{"formula": "CrSi2", "sg": "P6422", "measured": "formation enthalpy = -0.334 eV/atom (298 K)", "xc": "GGA-PBEsol", "remark": "doubtful: it includes the strain energy of another functional's geometry", "formation energy per atom [eV/atom]": -0.5}
{"formula": "Sc2AlIn3N6", "sg": "Cm", "xc": "r²SCAN", "aggregate shear-wave velocity VS [km s⁻¹]": 3.286, "Debye temperature from elastic constants [K]": 452.8}